When the gas-phase dissociative ionization e⁻ + Si(NEtMe)(OMe)2 → Si(NEtMe)(OMe) + OCH3⁺ (rearranged) + 2 e⁻ is calculated with CCSD(T)//ωB97X-D3(BJ) (remark: not checked against measurements), the thermochemical reaction threshold ΔE(0 K) is 9.93 eV.